Calculated properties

Within PET-OMat-S (machine-learned potential), Sr₂NiAuN (P4/mmm) is found to have a volume per atom of 21 Å³ per atom.
Within r2SCAN meta-GGA, Nb₂WCN₂ (Amm2) (strained +1.5% in shear between [010] and [001]) is found to have a density of states within about 0.2 eV of the Fermi energy of 0.153 states/eV per atom, an energy relative to the unstrained structure of 1.504 meV/atom and a σ_shear of 3.005 GPa.
Within DFT-LDA, HfTi3P4 (Pm-3m) is found to have a density of states within about 0.2 eV of the Fermi energy of 0.585 states/eV per atom.
MgZn₂N₂ (P3̄m1) ((0001) plane strained biaxially by +2%) was studied in GGA-PBEsol, where its energy relative to the unstrained structure equals 6.716 meV/atom and its direction-averaged in-plane stress σip (positive for tension) equals 5.456 GPa.
Within GGA-PBEsol, HgPb₃S₂Se₂ (Pmm2) is found to have a density of states within about 0.2 eV of the Fermi energy of 0.099 states/eV per atom.
ZrSSe (P2₁/m) ((100) plane strained biaxially by +0.75%) was studied in optPBE-vdW, where its lowest optical phonon frequency at Γ (imaginary shown as negative) equals 61.30 cm⁻¹.
Within LDA (VWN), Ta3Cr (P4/mmm) is found to have a density of states within about 0.2 eV of the Fermi energy of 1.307 states/eV per atom and a Fermi-surface average of vF of 4.583 10⁵ m/s.
Re₃N (P6̄m2) was studied in r2SCAN+SOC, where its density of states within about 0.2 eV of the Fermi energy equals 0.441 states/eV per atom and its Fermi-surface average of vF equals 5.825 10⁵ m/s.